formula; functional; remark; result; experiment
ML GaS/Ir(100) interface; r2SCAN+rVV10 with HSE06 band edges; "the sheet didn't stay whole; this method failed a lab check: a barrier's change between two contacts, against spectra"; "Schottky barrier height for electrons 1.171 eV; Schottky barrier height for holes 2.103 eV"; -
tetragonal AuI(001)/rhombohedral Sb2Te3(0001); r2SCAN+rVV10; -; "W_sep 0.21 J/m^2; closest atomic contact across the interface 3.75 angstrom; interfacial dipole energy -0.07 eV"; -
tetragonal Ga2AsP(112) [zincblende (110)]/tetragonal AlGaAs2(112) [zincblende (110)] heterointerface, lattice match 3; r2SCAN+rVV10; not checked against measurements; "valence-band offset (Ga2AsP minus AlGaAs2) 0.07 eV; conduction-band offset (Ga2AsP minus AlGaAs2) 0.09 eV"; -
Si(111)/Ti2Ga3 interface; r2SCAN; -; interface energy E_int 0.56 J/m^2; -
KTaO3/LaGa0.75In0.25O3 on KTaO3(001); a dielectric-dependent hybrid + SOC; -; "valence-band offset (KTaO3 minus LaGa0.75In0.25O3) -0.053 eV; theoretical energy gap of KTaO3 3.775 eV; theoretical energy gap of LaGa0.75In0.25O3 5.427 eV"; -
cubic AlAs(110)/cubic GaAs(110) heterointerface; r2SCAN+rVV10; this method missed its lab check; conduction-band offset (AlAs minus GaAs) 0.19 eV; the interface of GaAs with AlAs: conduction band offset 0.29 eV (AlAs's edge is the higher, 300 K)
crystalline Zr on amorphous ZrO2 with 7 O/nm² between them; r2SCAN with HSE06 band edges; "a learned potential made the glass; doubtful"; Schottky barrier height for holes 4.295 eV; -
Au(111) on SiC(110) (zinc blende structure); r2SCAN+rVV10; this method failed its lab check; "W_sep 2.24 J/m^2; adhesion work (no more than twice the surface energy of the metal) 2.24 J/m^2; contact angle (CA) 34 deg"; Au on SiC: work of adhesion 0.26 J/m² (1423 K, liquid metal)
orthorhombic HfTe5(010)/cubic Ta(111); r2SCAN+rVV10; -; "W_sep 2.50 J/m^2; closest atomic contact across the interface 2.70 angstrom; junction contact potential 0.66 eV"; -
interface between MgRu and Al2O3; r2SCAN; a learned potential made the glass; "vacuum work function of the separated metal slab 3.287 eV; work of separation with slabs frozen at the interface geometry 1.772 J/m^2"; -
crystalline MoTaN2 on amorphous Al2O3; r2SCAN with HSE06 band edges; "a learned potential made the glass; doubtful"; Schottky barrier height for holes 3.032 eV; -
amorphous Sc0.6Ga0.4O1.5 on 4H-SiC; r2SCAN; a learned potential made the glass; "gate insulator density ρ_ins 4.080 g/cm3; ε∞ of the gate dielectric 3.762"; -
interface between crystalline Mo3HfC4 and ZrO2, with 2 interfacial O atoms per nm²; r2SCAN; a learned potential made the glass; "vacuum work function of the separated metal slab 4.961 eV; work of separation with slabs frozen at the interface geometry 3.388 J/m^2"; -
interface between crystalline IrNb and Al2O3, with 4.5 interfacial O atoms per nm²; r2SCAN with HSE06 band edges; "a learned potential made the glass; doubtful"; Schottky barrier height for holes 3.627 eV; -
trigonal Ag2BaS2(0001)/orthorhombic Ag3PS4(010); r2SCAN+rVV10; -; "W_sep 0.61 J/m^2; closest atomic contact across the interface 2.49 angstrom; interfacial dipole energy -0.60 eV"; -
interface between Pd(111) and antifluorite-structured Li2O(111); r2SCAN+rVV10; -; interfacial separation 2.31 angstrom; -
TiO2(112) (I4_1/amd)/cubic SrTiO3(100); r2SCAN+rVV10; -; "W_sep 1.53 J/m^2; closest atomic contact across the interface 1.84 angstrom; interfacial dipole energy 1.26 eV"; -
tetragonal Ni3P(110)/monoclinic As2Se3(010); r2SCAN+rVV10; this method failed a lab check: work of separation; W_sep 1.07 J/m^2; -
cubic TaN(100) deposited on tetragonal Ca4As2O(001); r2SCAN+rVV10 with HSE06 band edges; this method failed a lab check: a barrier's change between two metals on one substrate; "Schottky barrier height for electrons 0.30 eV; Schottky barrier height for holes 1.56 eV"; -
orthorhombic TlI(010)/trigonal CaZn2As2(0001) heterointerface; r2SCAN+rVV10 with HSE06 band edges; -; valence-band offset (TlI minus CaZn2As2) -1.39 eV; -
cubic PbSe(110)/cubic Gd3Ga5O12(110); r2SCAN+rVV10; -; "W_sep 1.32 J/m^2; closest atomic contact across the interface 2.20 angstrom; interfacial dipole energy 0.83 eV"; -
cubic CdSe(110)/rhombohedral GeTe(11-20); r2SCAN+rVV10; -; "W_sep 0.67 J/m^2; closest atomic contact across the interface 2.76 angstrom; interfacial dipole energy -0.05 eV"; -
tetragonal Ti5Si4(001) deposited on cubic AgSbF6(100); r2SCAN+rVV10 with HSE06 band edges; this method failed a lab check: a barrier's change between two metals on one substrate; "Schottky barrier height for electrons 0.04 eV; Schottky barrier height for holes 3.30 eV"; -
tetragonal ZrO2(001)/orthorhombic NiSi(001); r2SCAN+rVV10; this method missed its lab check; "zero-frequency relative permittivity of the film's bulk crystal in the out-of-plane direction 18.1; bulk ε∞,zz of the film material (z along the film normal) 4.73"; -